vapor-phase AlH(OSiH$_3$) splitting into neutral AlH and SiH$_3$O fragments was studied in CCSD(T)//ωB97X-D3(BJ) (remark: not checked against measurements), where its bond strength (BDE, 0 K) equals 4.35 eV.
Within PBEsol, Mg on the Al site in wurtzite aluminum nitride (charge state -1) is found to have a d(Mg–N) for the 3 closest N atoms of 2.01 angstrom, a spring constant along the Mg–N axis for each of the 3 nearest N atoms of 6.7 eV/Å², a Mg–N distance (4th nearest N atom) of 2.05 angstrom and a spring constant along the line from magnesium to the 4th closest nitrogen atom of 5.3 eV/Å².
Within ωB97M-V/SMD//B3LYP-D4, the breaking of the Si-Ge bond in a cluster model of SiGe, SiH$_2$(GeH$_3$)-GeH$_3$, on reaction with HF in the aqueous phase (3 extra explicit H2O, [etchant] = 1 M, associative pathway) (remark: this method missed its lab check) is found to have an electronic energy change from the isolated reactants to the product complex of -79.8 kJ/mol.
A Zn atom (bonded to 4 O; 3.78 Å from the defect) at an O vacancy holding one H (charge -1; as H on metal; the missing O was bonded to 1 Ga and 2 Zn; nearest metals Zn at 1.6 Å, Zn at 1.7 Å, Zn at 2.1 Å, Zn at 2.2 Å and Zn at 3.3 Å) in amorphous phase of In-Ga-Zn-O with 1:1:4 cation stoichiometry was studied in HSE06 on r²SCAN geometries (remark: such values missed their lab check; a learned potential made the glass; it may ionize in a larger cell; metals trap two of the electrons, and in HSE06 such forms are almost never as stable as charge +1; includes a lasting rearrangement of the glass), where its zinc-67 quadrupolar coupling C_Q equals -22.6 MHz.
An O atom (bonded to 3 In and 1 Ga at 1.84 to 2.53 Å) in amorphous phase of In-Ga-Zn-O with 2:1:1 cation stoichiometry (melt-quench model no. 6, without defects) was studied in r2SCAN (remark: such values missed their lab check; a learned potential made the glass), where its ¹⁷O quadrupole coupling constant (C_Q) equals 3.51 MHz and its EFG tensor asymmetry equals 0.29.
Within r2SCAN, an O atom (bonded to 1 In and 4 Zn; to 2 In and 3 Zn without the defect; 2.77 Å from the defect) at interstitial H (charge -1; as H on metal; nearest metals In at 1.9 Å, In at 1.9 Å, In at 3.1 Å, Zn at 3.1 Å and Zn at 3.2 Å) in indium zinc oxide (amorphous, 1 In per 2 Zn) (remark: such values missed their lab check; a learned potential made the glass; usually not the lowest form at this charge) is found to have a ¹⁷O quadrupole coupling constant (C_Q) of 3.10 MHz and an EFG tensor asymmetry of 0.77.
An O atom (neighbours Zn at 1.96 Å (which has 4 O), Zn at 2.01 Å (4 O), Zn at 2.03 Å (4 O), Zn at 2.05 Å (4 O)) in amorphous In-Ga-Zn oxide (In:Ga:Zn = 3:1:1) (defect-free, quenched sample 4, 1 eV broadening, energy scale calibrated to ZnO's measured peak) was studied in r²SCAN with a full core hole (remark: such values missed their lab check; a learned potential made the glass), where its oxygen K-edge XAS onset (0.25 Mb cross-section threshold) equals 532.35 eV, its absorption-weighted mean photon energy ⟨E⟩ at the O K edge from 528 to 548 eV equals 538.33 eV, its O K-edge XANES peak energy (peak 1 of 2) equals 534.6 eV and its hν at the 2nd of 2 O K-edge absorption maxima equals 545.1 eV.
HfCp(NMe2)3 adsorbed on bare monoclinic WO3(001) (coverage 0.92 per nm², intact) was studied in r²SCAN+rVV10 (remark: the gap nearly closes, so it's sensitive to the cell and method), where its adsorbate charge state from Bader charge analysis (net charge, electron gain negative) equals 0.89 e, its E$_{vac}$(after adsorption) − E$_{vac}$(before adsorption) equals -2.06 eV and its magnitude of the net Hirshfeld spin moment on the adsorbate equals 0.99 μ_B.